DFT results

Ba2LaRh intermetallic [P4/nmm], (101) surface plane, 8.0 Å thick film by SOGGA → work function 2.37 eV
PdCu3 intermetallic, slab model of the (100) surface, ~7 Å thick, outermost Cu replaced by Cd by DFT-PBEsol → work function 4.06 eV